Computed values

Compound, Symmetry, Case, Functional, Remark, Result
Na2Li2SrP2, R-3m, -, SG4, -, energy of formation -0.6 eV per atom
SrCaAl, P4/nmm, at the lattice parameters of SrCaZn, HSE06 hybrid DFT, -, density of states within about 0.2 eV of the Fermi level 0.680 states/eV per atom
NiAu7, Fm-3m, -, SevenNet-l3i5 (machine-learned potential), -, bulk modulus 161 GPa
BaSr2MgO, P4/mmm, -, r2SCAN meta-GGA, -, energy of formation -1.2 eV per atom
SrAgSeCl, P4/nmm, -, GGA-PBEsol, -, lowest optical phonon at the zone centre (negative if imaginary) 38.21 cm⁻¹
PbZnSSe, P63mc, at 1 gigapascals, HSE06 hybrid DFT, -, theoretical band gap 1.1 eV
Sc3InGaN5, Imm2, -, PET-OMAD-S (machine-learned potential), -, lowest optical phonon at the zone centre (negative if imaginary) 53.75 cm⁻¹
TiSi3C4, P-4m2, -, GFN1-xTB (tight binding), -, bulk modulus 185 GPa
barium lithium orthosilicate, I-42m, -, SevenNet-l3i5 (machine-learned potential), -, lowest optical phonon at the zone centre (negative if imaginary) 129.4 cm⁻¹
SnGeO4, I-4m2, +2% biaxial strain in the (001) plane, SCAN+rVV10, -, "energy relative to the unstrained cell 6.946 meV/atom; mean in-plane stress, positive in tension 5.299 GPa"
KCuH2, C2/m, +2% uniaxial strain along [001], RS-DDH, -, theoretical band gap 2.9 eV
Mg4RhPd2Au, R-3m, -, GGA-PBEsol, without LO-TO splitting, top optical phonon 301 cm⁻¹
CaRhGa, P4/nmm, -, MACE-MPA-0 (machine-learned potential), -, energy of formation -0.7 eV per atom
Ti7InN2, Fm-3m, -, GGA-PBEsol, -, density of states within about 0.2 eV of the Fermi level 1.044 states/eV per atom; shear modulus (Hill average) 75.08 GPa; Young's modulus (Hill average) 196.6 GPa; elastic constant C11 274.8 GPa; elastic constant C12 119.9 GPa; elastic constant C44 73.55 GPa
LiMgZrAu, F-43m, -, PBE0, -, theoretical smallest direct gap 1.197 eV
dicobalt germanide, Fm-3m, -, PBEsol+DMFT, -, largest lasting moment of a d shell in the paramagnet 0.359 μB; largest instantaneous moment of a d shell 1.425 μB; mass enhancement of the quasiparticles 1.656